Task: estimate the PBE+D3(BJ) result for monoclinic Ta₂Se₅ in C2/m, #12 (remark: doubtful).
Answer: lattice parameter along the a axis 15.46 angstrom

Q: What does DFT (PBE) give for a (101)-oriented surface of tetragonal LaFeSi in P4/nmm, #129 (slab thickness = 10.5 Å) (remark: doubtful: it includes the strain energy of another functional's geometry)?
A: The surface energy σ is 1.33 J/m2.